Calculated properties

We ran r2SCAN meta-GGA on TiHfRbN3 [Cmcm] and found that its shortest Ti–N bond length is 1.83 Å, its shortest Hf–N bond length is 2.03 Å and its shortest Rb–N bond length is 2.87 Å.
When Ag2NaBr4 [Imma] is calculated with r2SCAN+rVV10, the reflectance dip wavelength is 640 nm and the reflectance at the dip minimum is 3 %.
When BiSnIn6 [P4/mmm] is calculated with r2SCAN meta-GGA, the average QTAIM charge of In is 0.08 e, the average QTAIM charge of Sn is -0.18 e and the average QTAIM charge of Bi is -0.29 e.
We ran r2SCAN meta-GGA on PdNi6V [P4/mmm] and found that its average spin moment per V atom including induced moments is 1.18 μB.
We ran r2SCAN meta-GGA on InIrLa4 [C2/c] and found that its In 5s orbital occupancy per atom is 1.2, its mean energy of the filled indium 5s states measured from the Fermi level is -5.35 eV, its In 5p orbital occupancy per atom is 2.2 and its mean energy of the filled indium 5p states measured from the Fermi level is -1.22 eV.
We ran r2SCAN meta-GGA on Ga2Pt2CaSr [P-3m1] and found that its real relative permittivity (n² − k²) at 633 nm is -9.5 and its imaginary part of the dielectric function at 633 nm is 13.
When Mn4CaSb12 [Im-3] is calculated with r2SCAN meta-GGA, the Mn spin moment magnitude (with SOC) is 3.62 μB.
When L10 PtCo [P4/mmm] is calculated with r2SCAN meta-GGA, the absorptive part of the interband relative permittivity at 0.5 eV is 33, the absorptive part of the interband relative permittivity at 0.75 eV is 35, the absorptive part of the interband relative permittivity at 1 eV is 34, the absorptive part of the interband relative permittivity at 1.25 eV is 31, the absorptive part of the interband relative permittivity at 1.5 eV is 31 and the absorptive part of the interband relative permittivity at 2 eV is 28.
We ran r2SCAN+rVV10 on Rb2SeCl4 [I4/mmm] and found that its E(VB) − E(VB−1) is 1.06 eV.
We ran r2SCAN+U shifted to the HSE06 gap on Fe8CoZn3O16 [P-4m2] and found that its long-wavelength index of refraction is 2.18, its electronic part of the relative permittivity (εel) is 4.73, its n at 589 nm is 2.29, its Δn(λ → ∞) is 0.014, its birefringence at a wavelength of 589 nm is 0.025 and its direct-transition absorption onset at α = 1 × 10⁴ cm⁻¹ is 2.97 eV.
When ZrTe3O8 [Ia-3] is calculated with HSE06 hybrid DFT, the computed energy band gap is 5.08 eV.
When C15H16O5 [P-1] is calculated with r2SCAN+rVV10, the formation energy from the elements is -0.30 eV atom⁻¹.